Simulation summary

Calculations on a surface Co atom (bonded to H and 9 Co, and to Si of the adsorbate; 0.1 Å above the adsorbate-free surface's top heavy atom; one of 4 alike) beside intact adsorbed Si2H6 on adsorbate-free Co (0001) facet (adsorbate coverage of 1.19 per nm²) with RPBE ΔSCF on r2SCAN+rVV10 geometries (remark: its lab check passed, but had no case like this; partly dissociated, with a bond stretched by over 18%; its calibration, in a metal, may not carry over; at best metastable, as a reacted form is lower; about the mean of a spin-split line) yield an E_B(Co 2p3/2) (E_F = 0, calibrated to one experimental line) of 778.34 eV.